{"formula": "MgCdHg2Se4", "sg": "#2", "case": "+1.2% biaxial strain in the (010) plane", "xc": "PET-MAD-S 1.6 (machine-learned potential)", "strain energy [meV/atom]": 0.913, "mean in-plane normal stress in the tension-positive convention [GPa]": 0.436}
{"formula": "Zr2TiGe", "sg": "#63", "xc": "DFT (r2SCAN)", "calculated band gap [eV]": 0.00}
{"formula": "C2H4Sb4", "sg": "#9", "case": "at 1.5 GPa", "xc": "rVV10", "calculated smallest valence-to-conduction band gap at the same k-point [eV]": 0.706}
{"formula": "NaAgGaBO4", "sg": "#82", "xc": "SevenNet-l3i5 (machine-learned potential)", "volume [A^3/atom]": 11.4}
{"formula": "Zr3VC3N", "sg": "#160", "xc": "r2SCAN+D3(BJ)", "calculated band gap [eV]": 0.00}
{"formula": "BaCu2O3", "sg": "#65", "xc": "SevenNet-0 (machine-learned potential)", "remark": "without LO-TO splitting", "maximum zone-center phonon frequency (no LO-TO splitting) [cm-1]": 497}
{"formula": "CaHfN2", "sg": "#129", "xc": "MACE-MPA-0 (machine-learned potential)", "volume [A^3/atom]": 15.7}
{"formula": "BaSrLaFeO6", "sg": "F-43m", "xc": "WC", "remark": "not the ground state", "maximum spin magnetic moment on a single atom [μB]": 2.358}